| compound | space group | case | functional | remark | work function [eV] | lab value |
|---|---|---|---|---|---|---|
| Li2MgAg4Zn | R-3m | (10-10) surface, 6.6 Å film | GGA-PBE | - | 3.59 | - |
| Fe2PAsSe6 | Cm | 2D form, 2 monolayers | optB88-vdW | doubtful | 5.30 | - |
| nickel telluride (NiTe) | R-3m | 2D form, 2 monolayers | PBE+D3(BJ) | - | 4.51 | - |
| iridium palladium nickel germanide (IrPd2NiGe2) | P-4m2 | (001) facet, 12.9 Å thick | GGA-PBEsol | - | 4.73 | - |
| CdAl2 | Immm | (100) surface, 10.1 Å film | GGA-PBEsol | - | 4.14 | - |
| rock-salt ZrN | Fm-3m | (001) facet, 20.5 Å thick | r²SCAN | - | 2.05 | ZrN (Fm-3m): work function = 3.9 eV |
| MnP-type CrP | Pnma | (100) surface, 7.9 Å film | GGA-PBEsol | doubtful | 4.97 | - |
| TiPI | P3m1 | 2D form, 4 monolayers | PBE+D3(BJ) | doubtful | 3.67 | - |